First-principles data

Formula & Space group & Functional & Result \\
\hline
tetragonal Al2 Hf2 Zr1 & P4/mbm & DFT (r2SCAN) & shear modulus 79.0 GPa; Young's modulus 194 GPa; Poisson ratio 0.23; density 8.38 g/cm³; hydrostatic bulk modulus 118 GPa; universal anisotropy index 0.52 \\
SrV4O8 & C2/m & r2SCAN+U & mean electron mass 3.80 electron masses \\
monoclinic Br1 F2 Ge1 K1 & P2₁/m & hybrid DFT (HSE06) & calculated band gap 4.55 eV \\
monoclinic Au6 Ga1 Ge2 & C2/m & DFT (r2SCAN) & states at the Fermi level per eV per atom of its element (Au 5d) 0.11; states at the Fermi level per eV per atom of its element (Ga 4s) 0.11; states at the Fermi level per eV per atom of its element (Ga 4p) 0.37; states at the Fermi level per eV per atom of its element (Ge 4s) 0.094; states at the Fermi level per eV per atom of its element (Ge 4p) 0.51 \\
tetragonal Au1 Cl1 & I4₁/amd & r2SCAN+rVV10 & volume 24.3 Å³ per atom \\
Rb3AcTa2O8 & P-3m1 & DFT (r2SCAN) & calculated least direct gap 4.70 eV; calculated band gap with spin-orbit coupling 4.65 eV \\
monoclinic Br5 Cs1 Li1 Pu1 & C2/c & r2SCAN+rVV10 & energy of formation -1.89 eV per atom \\
hexagonal Hf1 Zr5 & P6̄2m & DFT (r2SCAN) & volume 23.3 Å³ per atom \\
La2Zn7Al & P-4m2 & DFT (r2SCAN) & electrons per atom (filled shells, La 5d) 2.8; band centre from the Fermi level (filled shells, La 5d) -1.82 eV; electrons per atom (filled shells, La 4f) 0.2; band centre from the Fermi level (filled shells, La 4f) -1.39 eV; electrons per atom (filled shells, Zn 3d) 10; band centre from the Fermi level (filled shells, Zn 3d) -7.26 eV \\
Sc7BBr12 & R-3 & r2SCAN+rVV10 & volume 25.1 Å³ per atom \\
rhombohedral F6 Hf1 Mn1 & R3̄ & r2SCAN+U & mean electron mass 0.63 electron masses \\
tetragonal ordered Sr₀.₅Ca₀.₅WO₄ & I4̄m2 & DFT (r2SCAN) & electrons per atom (filled shells, W 5d) 3.2; band centre from the valence band top (filled shells, W 5d) -3.21 eV; electrons per atom (filled shells, O 2p) 4.9; band centre from the valence band top (filled shells, O 2p) -1.63 eV \\
rhombohedral F6 Pb1 Ra1 & R3̄ & DFT (r2SCAN) & mean electron mass 0.78 electron masses \\
tetragonal Cr1 Ge1 O6 Pd1 & P4₂nm & r2SCAN shifted to the HSE06 gap & refractive index at long wavelengths 2.77; electronic permittivity 7.68; refractive index at 589 nm 3.33; birefringence at long wavelengths 0.159; birefringence at 589 nm 0.452; onset of direct absorption at 1 per μm 2.26 eV \\
orthorhombic C₁₂H₈Br₂FeN₄ & Pnnm & r2SCAN+rVV10 & electrons per atom (filled shells, H 1s) 0.6; band centre from the valence band top (filled shells, H 1s) -7.31 eV; electrons per atom (filled shells, Br 4p) 5.6; band centre from the valence band top (filled shells, Br 4p) -3.05 eV \\
Hf2Sn & Cmmm & DFT (r2SCAN) & field gradient Vzz (Sn) 5.73 ×10²¹ V/m²; field gradient's asymmetry (Sn) 0.90 \\